CdI2-type magnesium iodide (under biaxial strain of -0.8% in the (0001) plane) was studied in r2SCAN+D3(BJ), where its lowest q = 0 optical phonon frequency ν_opt (minus sign if imaginary) equals 67.02 1/cm.

tetragonal InTe in I4/mcm (-2.25% uniaxial strain along [110]) was studied in DFT-PBE (remark: doubtful), where its lowest q = 0 optical phonon frequency ν_opt (minus sign if imaginary) equals -79.18 1/cm.

InGaN2 (indium gallium nitride) in #156 (under 9 GPa) was studied in GFN1-xTB (tight binding), where its lowest q = 0 optical phonon frequency ν_opt (minus sign if imaginary) equals 72.69 1/cm.

Within MACE-MPA-0 (machine-learned potential), monoclinic NiP2 in C2/c is found to have a lowest q = 0 optical phonon frequency ν_opt (minus sign if imaginary) of 165.1 1/cm.

Zn2SSe in #156 was studied in DFT (LDA), where its lowest q = 0 optical phonon frequency ν_opt (minus sign if imaginary) equals 54.47 1/cm.

Within MACE-MPA-0 (machine-learned potential), Tl2CuInCl6 (thallium copper indium chloride) in #164 is found to have a lowest q = 0 optical phonon frequency ν_opt (minus sign if imaginary) of -64.30 1/cm.

body-centered tetragonal zinc oxide was studied in DFT-PBEsol, where its lowest q = 0 optical phonon frequency ν_opt (minus sign if imaginary) equals 37.80 1/cm.

molybdenum diboride in #194 was studied in PET-OMat-S (machine-learned potential), where its lowest q = 0 optical phonon frequency ν_opt (minus sign if imaginary) equals 116.8 1/cm.